Computed values

Ag (Fm3̄m, No. 225); v2-sregTM; average DOS within approximately ±0.2 eV of the Fermi level 0.269 states/eV per atom; mean Fermi speed 14.02 10⁵ m/s; direction-averaged Drude plasma frequency 9.063 eV; directionally averaged resistivity–mean free path product 8.550 10⁻¹⁶ Ω m²; vs observed: plasma energy 9 eV
Hf₃MgO₄ (Pm3̄m, No. 221); DFT-HSE06; average DOS within approximately ±0.2 eV of the Fermi level 0.476 states/eV per atom
AgCuIn₂Ni₂ (P3m1, No. 156); EV93; average DOS within approximately ±0.2 eV of the Fermi level 0.475 states/eV per atom
Ga₂NTi₆ (I4/mmm, No. 139); DFT-r2SCAN; average DOS within approximately ±0.2 eV of the Fermi level 1.026 states/eV per atom
BNi₂ (I4/mcm, No. 140), P = 4.5 GPa; DFT-r2SCAN; average DOS within approximately ±0.2 eV of the Fermi level 0.571 states/eV per atom
Fe₂Mn₂NiPd (P2/m, No. 10); optPBE-vdW; average DOS within approximately ±0.2 eV of the Fermi level 0.997 states/eV per atom; spin polarization near the Fermi level -23.71 %; maximum site-projected spin moment 3.289 μB
GeIr₆Si (I4̄2m, No. 121), ε_[001] = +2.25%, uniaxial; DFT-r2SCAN; average DOS within approximately ±0.2 eV of the Fermi level 0.539 states/eV per atom; strain energy 7.957 meV/atom; tension-positive uniaxial stress 8.040 GPa
SeTi (P6̄m2, No. 187); DFT-HSE06; average DOS within approximately ±0.2 eV of the Fermi level 0.120 states/eV per atom
CaPd₂Zn₂ (I4/mmm, No. 139); HSE12; average DOS within approximately ±0.2 eV of the Fermi level 0.266 states/eV per atom
Ba₃Ca (P6̄m2, No. 187); HISS; average DOS within approximately ±0.2 eV of the Fermi level 1.220 states/eV per atom
IrLa₂Te (R3̄m, No. 166); DFT (LDA); average DOS within approximately ±0.2 eV of the Fermi level 0.603 states/eV per atom; mean Fermi speed 4.522 10⁵ m/s
Ba2PtSi (R3m); AM05; average DOS within approximately ±0.2 eV of the Fermi level 0.745 states/eV per atom; mean Fermi speed 2.800 10⁵ m/s